Task: estimate the HSE06 ΔSCF result for an N atom (bonded to 3 Si at 1.65 to 1.71 Å; 4.6 Å from the defect's centre; 3.7 Å into the amorphous Si3N4 from the interface at the N face (000-1) of Al0.25Ga0.75N) at an N vacancy (charge -1; 0.8 Å into the Al0.25Ga0.75N from the interface at the N face (000-1) of Al0.25Ga0.75N) in a stack of slab of Al<sub>0.25</sub>Ga<sub>0.75</sub>N with Si<sub>3</sub>N<sub>4</sub>-covered polar faces (remark: atoms' shifts narrowly missed their lab check; one small model of the interface; includes this model's interface dipole).
Answer: core-level N 1s binding-energy shift (relative to the mean line inside the Al0.25Ga0.75N without the defect) -0.55 eV

Q: What does PBEsol ΔSCF on r2SCAN geometries give for the Hf<sub>Al</sub>-Ga<sub>Al</sub> complex in wurtzite AlN (P6<sub>3</sub>mc) (charge +1, atom: N with 2 Al at 1.90 Å, 1 Ga at 1.97 Å and 1 Hf at 2.04 Å, 2.0 Å from the defect) (remark: such values missed their lab check)?
A: The core-level N 1s binding-energy shift (relative to the perfect crystal) is 0.76 eV.

Task: estimate the HSE06 ΔSCF on r2SCAN+rVV10 geometries result for an N atom (in C4H13N2Si; bonded to 2 C and Si, and to Hf of the surface) of the adsorbed product of the step O-H* + SiH(NMe2)3 → O-SiH(NMe2)2* + HNMe2 on hydroxylated monoclinic HfO2(-111), with 2.3 terminal OH, 2.3 bridging OH and 2.3 H2O per nm² (coverage 0.76 per nm²) (remark: not checked against measurements; the product may have lower forms).
Answer: core-level N 1s binding-energy shift (relative to N bonded to 2 C and Si in gaseous SiH(NMe2)3) -0.05 eV

Q: What does r2SCAN ΔSCF on r2SCAN+rVV10 geometries give for an N atom (in C7H12NZr; bonded to 2 C and Zr) of the adsorbed product of the step O-Zr(C5H5)(NMe2)2* → O-ZrH(C5H5)(NMe2)* + MeN=CH2 (earlier: ZrCp(NMe2)3 binds at O-H and loses NMe2 as HNMe2) on α-cristobalite SiO2(101) with 4.9 single silanols per nm² (coverage 0.61 per nm²) (remark: not checked against measurements; the product may have lower forms)?
A: The core-level N 1s binding-energy shift (relative to N bonded to 2 C and Zr in gaseous ZrCp(NMe2)3, a mean over 3 such atoms) is 0.82 eV, the initial-state part of the N 1s shift (relative to N bonded to 2 C and Zr in gaseous ZrCp(NMe2)3, a mean over 3 such atoms) is 1.42 eV and the final-state (screening) part of the N 1s shift (relative to N bonded to 2 C and Zr in gaseous ZrCp(NMe2)3, a mean over 3 such atoms) is -0.60 eV.

Q: What does r2SCAN ΔSCF on r2SCAN+rVV10 geometries give for an N atom (bonded to 2 C and Si, and to In of the surface; one of 2 alike) of intact adsorbed SiMe2(NMe2)2 on clean bixbyite In<sub>2</sub>O<sub>3</sub>(111) surface (adsorbate coverage of 0.56 per nm²) (remark: not checked against measurements)?
A: The core-level N 1s binding-energy shift (relative to N bonded to 2 C and Si in gaseous SiMe2(NMe2)2) is 1.22 eV, the initial-state part of the N 1s shift (relative to N bonded to 2 C and Si in gaseous SiMe2(NMe2)2) is 2.66 eV and the final-state (screening) part of the N 1s shift (relative to N bonded to 2 C and Si in gaseous SiMe2(NMe2)2) is -1.44 eV.

Q: What does PBEsol ΔSCF on r2SCAN+rVV10 geometries give for an N atom (in C8H21N3Ta; bonded to 2 C and Ta) of the adsorbed product of the step N-Ta(NtBu)(NEt2)2* + NH3 → N-Ta(NtBu)(NH2)(NEt2)* + HNEt2 (earlier: Ta(NtBu)(NEt2)3 binds at N-H and loses NEt2 as HNEt2) on β-Si3N4(0001) with 6.0 NH2 and 6.0 NH per nm² (coverage 0.67 per nm²) (remark: not checked against measurements; the product may have lower forms)?
A: The core-level N 1s binding-energy shift (relative to N bonded to 2 C and Ta in gaseous Ta(NtBu)(NEt2)3) is -0.68 eV.

Task: estimate the r2SCAN ΔSCF on HSE06 geometries result for an N atom (bonded to 1 Al at 1.90 Å and 3 Ga at 1.94 to 1.98 Å; 3.2 Å from the defect's centre; 1.0 Å into the Al0.25Ga0.75N from the interface at the Ga face (0001) of GaN) at an N vacancy (charge +1; 1.0 Å into the Al0.25Ga0.75N from the interface at the Ga face (0001) of GaN) in a stack of pseudomorphic Al0.25Ga0.75N on GaN(0001) (remark: atoms' shifts narrowly missed their lab check; one small model of the interface; the alloy is an ordered stand-in).
Answer: core-level N 1s binding-energy shift (relative to the same atom without the defect) 0.39 eV

Task: estimate the r2SCAN ΔSCF on r2SCAN+rVV10 geometries result for an N atom (bonded to 2 C, and to Zn of the surface) of intact adsorbed pyridine on fluorinated wurtzite ZnO(10-10), with 11.9 F per nm² (coverage 0.75 per nm²) (remark: not checked against measurements; the surface is metastable, as it has a lower form; a bond of the surface opens).
Answer: core-level N 1s binding-energy shift (relative to N bonded to 2 C in gaseous pyridine) 1.94 eV, initial-state part of the N 1s shift (relative to N bonded to 2 C in gaseous pyridine) 3.17 eV and final-state (screening) part of the N 1s shift (relative to N bonded to 2 C in gaseous pyridine) -1.23 eV

Task: estimate the HSE06 ΔSCF on r2SCAN+rVV10 geometries result for an N atom (bonded to 2 C and Zr; accepting an H bond from N; one of 4 alike) of intact adsorbed Zr(NMe2)4 on (NH<sub>2</sub> + H)/Si(100)-(2×1) (one pair per dimer, all NH<sub>2</sub> on one side of the row) (adsorbate coverage of 0.85 per nm²) (remark: not checked against measurements).
Answer: core-level N 1s binding-energy shift (relative to N bonded to 2 C and Zr in gaseous Zr(NMe2)4) -1.29 eV

Q: What does PBEsol ΔSCF on r2SCAN+rVV10 geometries give for an N atom (bonded to H, C and Si) of intact adsorbed SiH2(NHtBu)2 on pristine (001) facet of C54-type TiSi<sub>2</sub> (adsorbate coverage of 0.64 per nm²) (remark: not checked against measurements; the thin slab distorts; the surface is metastable, as it has a lower form; at best metastable, as a reacted form is lower)?
A: The core-level N 1s binding-energy shift (relative to N bonded to H, C and Si in gaseous SiH2(NHtBu)2, after adding the adsorbate-free surface's work function) is -1.15 eV.

Task: estimate the r2SCAN ΔSCF on HSE06 geometries result for an N atom (bonded to 3 Si at 1.74 to 1.82 Å; 3.5 Å from the defect's centre; 1.9 Å into the amorphous Si4O5N2 from the interface) at a Si dangling bond (backed by three Si, a centre of the Pb family) with P in place of the Si (charge 0; 0.9 Å into the Si from the interface) in a stack of (001)Si/Si<sub>4</sub>O<sub>5</sub>N<sub>2</sub> structure (remark: atoms' shifts narrowly missed their lab check; one small model of the interface).
Answer: core-level N 1s binding-energy shift (relative to the mean line inside the amorphous Si4O5N2 without the defect) 0.07 eV

Task: estimate the PBEsol ΔSCF on HSE06 geometries result for an N atom (bonded to 3 Ga at 1.83 to 1.84 Å; 0.0 Å from the defect's centre; 1.0 Å into the GaN from the interface at the N face (000-1) of GaN) at an N dangling bond (backed by three Ga) (charge -1; 1.0 Å into the GaN from the interface at the N face (000-1) of GaN) in a stack of slab of GaN with SiO<sub>2</sub>-covered polar faces (remark: atoms' shifts narrowly missed their lab check; one small model of the interface).
Answer: core-level N 1s binding-energy shift (relative to the same atom without the defect) -2.45 eV, initial-state part of the N 1s shift (relative to the same atom without the defect) -1.98 eV and final-state (screening) part of the N 1s shift (relative to the same atom without the defect) -0.47 eV

Q: What does r2SCAN ΔSCF on r2SCAN+rVV10 geometries give for an N atom (in C4H13N2OTi; bonded to 2 C and Ti; one of 2 alike) of the adsorbed product of the step O-Ti(NMe2)3* + H2O → O-Ti(NMe2)2(OH)* + HNMe2 (earlier: Ti(NMe2)4 binds at O-H and loses NMe2 as HNMe2) on hydroxylated hexagonal La<sub>2</sub>O<sub>3</sub>(0001) surface at a coverage of 10.0 OH nm⁻² (adsorbate coverage of 0.83 per nm²) (remark: not checked against measurements; one of several forms of this termination; the surface is metastable, as it has a lower form; the product may have lower forms; a little less sure, as it converged slowly)?
A: The core-level N 1s binding-energy shift (relative to N bonded to 2 C and Ti in gaseous Ti(NMe2)4) is -1.56 eV and the final-state (screening) part of the N 1s shift (relative to N bonded to 2 C and Ti in gaseous Ti(NMe2)4) is -0.76 eV.

Q: What does r2SCAN ΔSCF on r2SCAN+rVV10 geometries give for an N atom (bonded to 2 C and Ta) of intact adsorbed Ta(NtBu)(NEt2)3 on uncovered (0001) face of ruthenium (adsorbate coverage of 0.63 per nm²) (remark: not checked against measurements)?
A: The core-level N 1s binding-energy shift (relative to N bonded to 2 C and Ta in gaseous Ta(NtBu)(NEt2)3, after adding the adsorbate-free surface's work function) is -0.06 eV, the initial-state part of the N 1s shift (relative to N bonded to 2 C and Ta in gaseous Ta(NtBu)(NEt2)3, after adding the adsorbate-free surface's work function) is 1.58 eV and the final-state (screening) part of the N 1s shift (relative to N bonded to 2 C and Ta in gaseous Ta(NtBu)(NEt2)3, after adding the adsorbate-free surface's work function) is -1.64 eV.

Q: What does r2SCAN ΔSCF on r2SCAN+rVV10 geometries give for an N atom (in a molecule with no bond to the surface; bonded to 2 C and Si) of intact adsorbed SiH3(NiPr2) on uncovered (111) face of iridium (adsorbate coverage of 0.98 per nm²) (remark: not checked against measurements; at best metastable, as a reacted form is lower)?
A: The core-level N 1s binding-energy shift (relative to N bonded to 2 C and Si in gaseous SiH3(NiPr2), after adding the adsorbate-free surface's work function) is -0.72 eV, the initial-state part of the N 1s shift (relative to N bonded to 2 C and Si in gaseous SiH3(NiPr2), after adding the adsorbate-free surface's work function) is 0.89 eV and the final-state (screening) part of the N 1s shift (relative to N bonded to 2 C and Si in gaseous SiH3(NiPr2), after adding the adsorbate-free surface's work function) is -1.61 eV.